| Compound | Symmetry | Case | Method | Remark | Result |
|---|---|---|---|---|---|
| rhombohedral YSbO3 | R3m | pressure: 1.5 GPa | HSE06 | - | calculated minimum vertical band gap 4.869 eV |
| orthorhombic WNb2CN2 | Amm2 | - | rMS-RPBEl | doubtful: it includes the strain energy of another functional's geometry | E_f -0.6 eV per atom |
| monoclinic Hg4Se2STe | Pm | - | LDA | - | V/N 29 Å³/atom |
| orthorhombic CaAg3Ga2 | Cmmm | - | WC | - | density of states N(E) averaged over approximately EF ± 0.2 eV 0.349 states/eV per atom |
| monoclinic AgCNS | Cm | - | PET-OMAD-S (machine-learned potential) | - | highest Γ-point phonon frequency of the simulation cell 2175 cm⁻¹ |
| Mg5S3Se2 | Cm | - | PBEsol | - | V/N 24 Å³/atom |
| tetragonal TiAgGa | P4/nmm | - | PET-MAD-S 1.6 (machine-learned potential) | - | E_f -0.2 eV per atom |
| orthorhombic V5Pd | Cmmm | [001] axis strained uniaxially by -1.5% | PBEsol | - | lowest zone-centre optic mode frequency (negative when imaginary) 137.9 cm⁻¹ |
| orthorhombic NbSbS | Immm | - | r²SCAN+D3(BJ)+SOC | doubtful: it includes the strain energy of another functional's geometry | E_f -0.5 eV per atom |
| hexagonal Ni3In2Au | P6/mmm | - | PBEsol | - | C33 221.8 GPa; C44 39.64 GPa; unscreened plasma energy averaged over polarisation directions 4.995 eV; basal-plane Drude plasma energy ħω_p 4.325 eV; Drude plasma energy ħω_p along the c axis 6.120 eV; orientationally averaged ρλ figure of merit 9.884 10⁻¹⁶ Ω m² |
| tetragonal silver aluminium telluride | P-4m2 | - | r2SCAN | - | CBM effective mass 0.14 m₀ |
| monoclinic Mg2HfS3O | Cm | - | HSE12s | - | lowest zone-centre optic mode frequency (negative when imaginary) 85.20 cm⁻¹ |
| triclinic Ag2HgSnS2TeSe | P1 | - | TPSSh | - | calculated minimum vertical band gap 0.388 eV |
| orthorhombic In4PAsSb2 | Pmm2 | pressure: 3 GPa | r2SCAN | - | lattice parameter along the a axis 4.374 Å; b 4.375 Å; c-axis lattice parameter 12.30 Å; crystal density 5.707 g/cm^3; mean nearest-neighbour distance 2.652 Å; minimum first-shell distance around In 2.569 Å |
| monoclinic In2AlGaS4 | C2 | - | PBEsol | - | static relative permittivity 22 |
| Rb3LuBr6 | R-3 | - | PET-OMat-S+D3(BJ) (machine-learned potential) | - | shear modulus (VRH average) 3.20 GPa; Young's modulus E in the Hill approximation 8.89 GPa; C11 25.38 GPa; C12 14.15 GPa; C13 8.70 GPa; C33 14.65 GPa |